{"compound": "regular Si-Si bond with added 2 H near the interface of SiO2 on Si(001)", "system": "0.2 Å into the amorphous SiO2 from interface 2", "method": "hybrid DFT (HSE06)", "remark": "one site in one model; the passivant doesn't stay bonded at the defect; the defect moves or rebonds away from this site; this method missed its lab check", "one third of the trace of the 29Si hyperfine tensor A, atom with the most spin, charge state +1 [MHz]": -123.4}
{"compound": "O vacancy with added H near the interface of nitrided SiO2 on the polar faces of 4H-SiC", "system": "0.9 Å into the amorphous SiO2 from interface 1, the Si face, (0001), of 4H-SiC against nitrided SiO2", "method": "hybrid DFT (HSE06)", "remark": "one site in one model; this method missed its lab check", "one third of the trace of the 29Si hyperfine tensor A, atom with the most spin, charge state 0 [MHz]": -593.6}